| Compound | Case | Functional | Remark | Result |
|---|---|---|---|---|
| gas-phase dissociative ionization e⁻ + AlMe(dmae) → AlMe + dmae⁺ (rearranged) + 2 e⁻ | dmae: 2-dimethylaminoethoxo | ωB97M-V//ωB97X-D3(BJ) | not checked against measurements | 0 K thermochemical threshold energy 8.72 eV |
| La(Hf) substitutional point defect at the 180° domain wall with (110) wall plane in FE orthorhombic Pca2_1 Hf₀.₅Zr₀.₅O₂ | with the tetragonal pattern reversed and the polar layers in register, cations ordered in planes that alternate along c, charge -1, defect at (0, 0, 0) of the non-polar parent's cell, one defect per 74 Å² of wall | r²SCAN on r²SCAN+rVV10 geometries | not checked against measurements; uncorrected for its images' field, which can attract the wall | absolute difference in defect energy between the two domains 0.002 eV |